Calculated properties

- orthorhombic RbBaBi (Pnma, no. 62): r2SCAN+rVV10 mass density 5.37 g/cm3, crystal binding energy relative to isolated atoms 2.71 eV atom⁻¹